Calculated properties

When the gas-phase dissociative ionization e⁻ + SeO(OH) → SeO + OH⁺ + 2 e⁻ is calculated with r2SCAN-D4//ωB97X-D3(BJ) (remark: not checked against measurements), the thermochemical onset at 0 K is 15.53 eV.
When the gas-phase dissociative ionization e⁻ + AlClI → AlI⁺ + Cl + 2 e⁻ is calculated with PBE0-D3(BJ)//ωB97X-D3(BJ) (remark: not checked against measurements), the thermochemical onset at 0 K is 11.82 eV.